DFT results

Crystal & Space group & Case & Theory & Result \\
\hline
rhombohedral BaCa$_{2}$(AsO$_{4}$)$_{2}$ & R-3 & mobile electrons & HSE06 + spin-orbit coupling & maximum PF/τ at 300 K 2.7 ×10¹⁰ W/(m K² s); maximum PF/τ at 600 K 7.5 ×10¹⁰ W/(m K² s); maximum PF/τ at 900 K 13 ×10¹⁰ W/(m K² s) \\
tetragonal ZrCuSiP & P4/nmm & - & DFT (r2SCAN) & compressive thermal stress along a per unit temperature rise in a fixed cell at 300 K 4.4 MPa/K; compressive thermal stress along b per unit temperature rise in a fixed cell at 300 K 4.4 MPa/K; thermal pressure coefficient along the c axis at 300 K 4.1 MPa/K \\